[DFT-r2SCAN] Ca1 Na1 Sb1 in F-43m: largest longitudinal piezoelectric stress coefficient = 0.00 C/m², largest longitudinal piezoelectric strain coefficient = 0.0 pC/N, largest longitudinal piezoelectric voltage coefficient = 0.4 mV m/N, largest piezoelectric shear coefficient = 0.1 pC/N, hydrostatic piezoelectric coefficient = 0.0 pC/N, largest coupling of a longitudinal thickness vibration = 0.0 %
[DFT-r2SCAN] Mg1 Na1 Sb1 in F-43m: largest longitudinal piezoelectric stress coefficient = 0.65 C/m², largest longitudinal piezoelectric strain coefficient = 14.2 pC/N, largest longitudinal piezoelectric voltage coefficient = 117.8 mV m/N, largest piezoelectric shear coefficient = 24.6 pC/N, hydrostatic piezoelectric coefficient = 0.0 pC/N, largest coupling of a longitudinal thickness vibration = 5.7 %